Calculated properties

Compound, Case, Method, Remark, Atoms-in-molecules (AIM) charge of the reacting Co atom at the transition state [e], Atoms-in-molecules (AIM) charge of the reacting Hf atom at the transition state [e], Atoms-in-molecules (AIM) charge of the reacting Cl atom at the transition state [e]
bare Co(0001) surface, "reaction HfCl4 → HfCl3* + Cl* at a full inhibitor layer of ethanol (bound by EtOH → C2H5O* + ½ H2; 5.4 per nm²), 1.47 nm² supercell", r²SCAN+rVV10, "the inhibitors move aside, over an unknown barrier", 0.13, 2.22, -0.62